interstitial O in amorphous Ga-Zn oxide (Ga:Zn = 1:1), at a site where it rests at charge 0 as a peroxide ion, with O bonded to Ga at 1.91 Å, Zn at 2.00 Å, and O bonded to Ga at 1.89 Å, Zn at 2.32 Å | HSE06 (remark: a learned potential made the glass; not checked against measurements, and a related check on crystals missed; one site in one model) | transition level (0/−2) above Ev: 1.44 eV
the reaction Sc(C2H4)Cl2* → ScCl2* + C2H4* on Al/Sc-terminated Al3Sc(111) | harmonic transition-state theory on RPBE//rev-vdW-DF2 | log10 of the forward rate constant in s⁻¹ at 200 °C: 11.4 | log10 of the forward rate constant in s⁻¹ at 300 °C: 12.0 | log10 of the forward rate constant in s⁻¹ at 400 °C: 12.3 | 300 °C reverse rate constant per site at unit coverages, log10(k/s⁻¹): 11.4
the second transition state in the aqueous cleavage of the Si-C bond of Si(OH)3-CH2NH2 (a cluster model of a low-k film, as made or after a plasma) by OH⁻, 3 further explicit waters, etchant at 1 mol/L, associative path; at this point: Si-C breaks and H transfer | B3LYP-D4/C-PCM | silicon–carbon separation along the bond to the leaving group: 2.699 Å | unsigned wavenumber of the imaginary mode: 224 cm⁻¹
Cu₂O(100) slab with 5.6 bridge-bonded OH per nm² (native Cu oxide model), inhibitor layer of 3-hexyne (bound by hexyne + H* → C6H11*), lateral cell area: 1.43 nm² | HSE06-D3(BJ)//r2SCAN+rVV10 (remark: r2SCAN+rVV10 missed its lab check on layers' densities and losses; this layer may not form) | full-layer coverage, until sites run out or further molecules gain over 0.5 eV less than the first: 2.8 molecules per nm²
isolated slab with 6 metal-atom layers built from bulk non-polar Pbcn ZrO₂ in the (100) orientation, hkl for a 5.0 × 5.6 × 5.2 Å cell, ε_biax = +1.5%, bare | r2SCAN+rVV10 (remark: this method missed its lab check; the Pbcn crystal isn't quite a minimum) | deviation of the cation interplanar spacing d_1,2 from its bulk value (planes indexed from the surface, averaged over the two film surfaces): -1.2 % | deviation of the cation interplanar spacing d_2,3 from its bulk value (planes indexed from the surface, averaged over the two film surfaces): 0.5 % | deviation of the cation interplanar spacing d_3,4 from its bulk value (planes indexed from the surface, averaged over the two film surfaces): -0.2 %
gas-phase dissociation ZrCpH2 → ZrCpH + H | r2SCAN-D4//ωB97X-D3(BJ) (remark: not checked against measurements) | bond strength (BDE, 0 K): 2.86 eV
amorphous indium-gallium oxide (1:2 In:Ga), O atom (bonded to 3 Ga; 2.81 Å from the defect) at an O vacancy holding two H (charge 0; as two H on metals; the missing O was bonded to 1 In and 2 Ga; nearest metals Ga at 1.9 Å, In at 2.4 Å, In at 3.1 Å, Ga at 3.3 Å and Ga at 3.4 Å) | HSE06 on r2SCAN geometries (remark: such values missed their lab check; a learned potential made the glass; includes a lasting rearrangement of the glass) | oxygen-17 quadrupolar coupling C_Q: 6.42 MHz
(211) surface of tungsten | PBEsol | vacuum work function: 4.35 eV
Cu substitutional at the Pt site of freestanding single-layer 1T-PtSe₂ | HSE06 (remark: a hybrid suits the metal reservoir poorly; a lower bound, as the guest's own compounds aren't counted; not checked against measurements) | formation energy at q = 0 under platinum-rich conditions with face-centered cubic copper as the Cu source: 2.51 eV | formation energy at q = 0 under selenium-rich conditions with face-centered cubic copper as the Cu source: 0.96 eV
TS1 structure on the aqueous-phase pathway for Si–O scission of Si(OSiH₃)F₂-OSiH₃ (a molecular model of SiO₂) by the H₂PO₄⁻ anion, 3 further explicit waters, etchant at 1 mol/L, associative path; at this point: Si-O forms | ωB97M-V/SMD//B3LYP-D4 | WBI(Si–O_leaving): 0.75 | central Si atomic charge (IAO): 2.02 e | q_IAO(leaving O): -1.01 e | WBI(Si–O, forming): 0.16
layer of N adatoms on the (111) surface of Ir, simulation cell of 1.03 nm² in the surface plane | rev-vdW-DF2 | adlayer formation energy per adsorbate at 1.0/nm², with gas-phase N₂ as the reference state: -0.35 eV | adlayer formation energy per adsorbate at 3.9/nm², with gas-phase N₂ as the reference state: -0.24 eV | adlayer formation energy per adsorbate at 5.8/nm², with gas-phase N₂ as the reference state: -0.06 eV | adlayer formation energy per adsorbate at 7.8/nm², with gas-phase N₂ as the reference state: 0.15 eV | adlayer formation energy per adsorbate at 9.7/nm², with gas-phase N₂ as the reference state: 0.36 eV | adlayer formation energy per adsorbate at 11.6/nm², with gas-phase N₂ as the reference state: 0.55 eV
otherwise Cl-passivated Si(001)-2×1 surface, reaction SiH4(g) → SiH3* + H* (dissociative adsorption) at the two atoms of one dimer (bare Si and bare Si), 2.36 nm² slab cell | transition-state theory on HSE06-D3(BJ)//r2SCAN+rVV10 with a ωB97M-V cluster correction (remark: r2SCAN+rVV10 missed its lab check on barriers) | base-10 logarithm of the per-site rate (s⁻¹, per free site) of barrier crossing from the gas at 1 Torr and 400 °C: 4.0 | base-10 logarithm of the per-site rate (s⁻¹, per free site) of barrier crossing from the gas at 1 Torr and 600 °C: 3.8 | base-10 logarithm of the per-site rate (s⁻¹, per free site) of barrier crossing from the gas at 1 Torr and 800 °C: 3.7 | base-10 logarithm of the per-site rate (s⁻¹, per free site) of barrier crossing from the gas at 1 Torr and 1000 °C: 3.6 | log10[k(400 °C)/s⁻¹], starting from the adsorbed state: 9.6 | log10[k(600 °C)/s⁻¹], starting from the adsorbed state: 10.2
2-atom ruthenium nucleus on the graphene surface, lowest total energy among the structures sampled, no cluster-surface reaction | rev-vdW-DF2 (remark: the same calculation in r2SCAN+rVV10 missed its lab check) | per-atom dissociation energy of the supported cluster into isolated adatoms: 0.89 eV | detachment energy of one atom to an isolated adatom: 1.77 eV | per-atom energy with the bulk metal as zero: 4.44 eV | binding energy per atom relative to free atoms (positive = bound): 2.72 eV
gas-phase reaction Rh(EtCp)(cod) → Rh(EtCp) + cod, cod: 1,5-cyclooctadiene | CCSD(T)//PBE0-D3(BJ) (remark: not checked against measurements) | BDE at 298 K: 394.4 kJ/mol
bare Mo(110), reaction Hf(OiPr)4 → Hf(OiPr)3* + OiPr* (Hf(OiPr)4 = tetraisopropoxohafnium), 1.54 nm² cell | r2SCAN+rVV10 | Bader atomic charge of the Hf atom taking part in the reaction, at the transition state: 2.11 e | Bader atomic charge of the O atom taking part in the reaction, at the transition state: -1.21 e
2-atom Ta cluster on the bare, p(2×2)-reconstructed Ge(100) surface with buckled dimers, putative ground state, reactive adsorption included | HSE06+D3(BJ)//r2SCAN+rVV10 (remark: the same calculation in r2SCAN+rVV10 missed its lab check; may include a change of the surface itself; it reacts with the surface, and a lower structure may well be missing) | per-atom dissociation energy of the supported cluster into isolated adatoms: 0.16 eV | binding energy per atom relative to free atoms (positive = bound): 6.65 eV
threefold-coordinated Si atom with one dangling bond and three Si neighbours, near the interface between Si₂N₂O and Si(001), 1.0 Å into the Si from interface 2, total charge +1, reaction: Si-H + H on an anion → bare Si + H2 | r2SCAN (remark: one path at one site in one model; the H2 is bound to the site; the same calculation in HSE06 missed its lab check) | activation energy of the forward reaction: 0.67 eV | Ea,rev: 0.12 eV | ΔE = E_final − E_initial: 0.55 eV
single gas-phase pair of neutral Fe and In atoms, most stable electronic state found, E = 0 for the dissociated atoms | scalar-relativistic MP2 (remark: not checked against measurements; less sure, as one determinant describes the pair poorly) | interaction energy at a separation of 1.2 Å: 64.71 eV | interaction energy at a separation of 1.3 Å: 44.01 eV | interaction energy at a separation of 1.5 Å: 18.62 eV | interaction energy at a separation of 1.6 Å: 11.18 eV
ruthenium monovacancy on the mixed aluminum–ruthenium termination of Os₂Al₃-type Ru₂Al₃(112), ideal surface with the energetically preferred termination | r2SCAN + transition-state theory with r2SCAN vibrations (remark: this method missed its lab check on pure metals' adatoms; a lower path may exist; uses lower magnetic states in which it wasn't relaxed; this ideal face wouldn't be stable in equilibrium) | log10 of the surface-defect hopping diffusivity in cm²/s at 300 °C, transverse to [1̄10]: -33.7
gas-phase dissociative electron attachment e⁻ + Mg(thd)2 → Mg(thd) + thd⁻, thd: 2,2,6,6-tetramethyl-3,5-heptanedionato | ωB97M-V//ωB97X-D3(BJ) (remark: not checked against measurements) | thermodynamic energy threshold E_thr at 0 K: 2.79 eV
interstitially incorporated Rh in amorphous Ru₄₆W₂₈N₂₆, initial guess: largest voids, structure relaxed, mean across sites | r2SCAN (remark: a learned potential made the glass) | Bader partial charge of rhodium at rest, not at the saddle point: -0.02 e | Rh Bader volume at the local minimum: 15.5 Å³ | local magnetic moment of Rh in the relaxed position: 0.0 Bohr magnetons | shortest interatomic distance from Rh after relaxation: 2.12 Å
amorphous carbon-doped silicon oxide (SiCOH) with a methyl/Si molar ratio of unity (represented by Si₂₂C₂₂O₃₃H₆₆), one H2O molecule, bottleneck of one cell, d(center–nearest atom) = 1.9 Å in the unperturbed host, guest–host d_min = 1.97 Å for H···H | transition-state theory on r2SCAN+rVV10 (remark: not checked against measurements; the glass is a bond-switching model; a lower path may be missing; uncertain by an order of magnitude or more; a real film may be far more permeable) | common logarithm of that cell's permeation coefficient in mol/(m s Pa) for a dilute gas at 200 °C: -12.7 | common logarithm of that cell's permeation coefficient in mol/(m s Pa) for a dilute gas at 400 °C: -13.1
Cl atom loss from gaseous SiFCl₂ to form SiFCl | CCSD(T)//ωB97X-D3(BJ) (remark: not checked against measurements) | bond strength (BDE, 0 K): 2.69 eV
gaseous AlF2(CH3) | RPBE//r2SCAN+rVV10 (remark: only r2SCAN+rVV10 has a lab check's verdict) | ΔE_dim per dimer, negative when the dimer is bound: -1.50 eV